hafnium lead carbide MAX phase by r²SCAN => mean Bader charge on hafnium atoms 1.63 e, mean Bader charge on lead atoms -0.94 e, mean Bader charge on carbon atoms -2.33 e
Y5Sb4Te in #71 by r²SCAN+rVV10 => elastic modulus c11 119 GPa, elastic modulus c12 18.2 GPa, elastic modulus c13 61.1 GPa, elastic modulus c22 165 GPa, elastic modulus c23 18.2 GPa, elastic modulus c33 118 GPa